DFT results

compound; space group; method; remark; highest phonon wavenumber at q = 0 (without LO–TO splitting) [cm^-1]
Al6C3P2; R-3m; MACE-MPA-0 (machine-learned potential); without LO-TO splitting; 750
CSn3O8; R3m; SevenNet-l3i5+D3(BJ) (machine-learned potential); without LO-TO splitting; 1160